First-principles data

With r2SCAN, we obtain for a Zn atom (bonded to 4 O; 3.55 Å from the defect) at interstitial H (charge +1; as a hydroxyl; nearest metals Zn at 2.4 Å, Zn at 2.5 Å, Zn at 2.6 Å, In at 2.7 Å and Zn at 2.9 Å) in InGaZnO4 (amorphous) (remark: not checked against measurements; a learned potential made the glass; includes a lasting rearrangement of the glass; without the cell's charged background, about 0.2 eV higher per unit of positive charge; with the core hole its sign may differ) an initial-state Zn 1s binding-energy shift (relative to its element's mean in the defect-free film) of -0.20 eV and an initial-state Zn 1s binding-energy shift (relative to the same atom without the defect) of -0.01 eV.